- HF-adsorbed hydroxylated β-Ga2O3(010) (5.8 HF/nm² on a surface with 5.8 terminal and 5.8 bridging OH/nm²), simulation cell with a 1.37 nm² cross-section parallel to the surface: r²SCAN+rVV10 (remark: the starting surface has a lower form) highest occupied energy level in the top half of the slab with respect to vacuum -7.46 eV, E_CBM − E_vac for the slab's top half -3.94 eV
- α-cristobalite SiO2(101) with 4.9 single silanols per nm², band of the C-C stretch of CH bonded to two C and Mg (mixed with the bend of CH bonded to two C and Mg; the higher in wavenumber of 2 such; 2 modes per cell) at the reacting site after the step O-SiMe3* + MgCp2 → O-Mg(C5H5)* + Si(C5H5)Me3 (earlier: SiMe3(NMe2) binds at O-H and loses NMe2 as HNMe2), 1.6 nm² cell: rev-vdW-DF2 (remark: the product may have lower forms) avg. bond length (stretching bonds) 1.424 Å
- isolated Cl adatom on Fe(100): transition-state theory on RPBE (remark: the same calculation in r2SCAN+rVV10 missed its lab check on barriers; only a scale, as the barrier is under 3 kT) jump rate per path along the easiest diffusion direction at 25 °C 2.2e+11 s⁻¹, jump rate per path along the easiest diffusion direction at 100 °C 3.5e+11 s⁻¹, jump rate per path along the easiest diffusion direction at 250 °C 6e+11 s⁻¹, jump rate per path along the easiest diffusion direction at 400 °C 8.1e+11 s⁻¹
- non-crystalline Ga-Zn oxide of metal composition Ga:Zn = 1:2, O atom (neighbours Ga at 1.96 Å (which has 4 O), Zn at 2.02 Å (4 O), Ga at 2.07 Å (4 O), Zn at 2.10 Å (4 O); 2.48 Å from the defect) at an O vacancy (charge +2; the missing O was bonded to 1 Ga and 3 Zn; nearest metals Ga at 2.1 Å, Zn at 2.3 Å, Zn at 2.4 Å, Zn at 2.5 Å and Zn at 3.2 Å): r²SCAN (remark: such values missed their lab check; a learned potential made the glass) nuclear quadrupole coupling constant C_Q of ¹⁷O -3.67 MHz, asymmetry ηQ of the quadrupole coupling tensor 0.22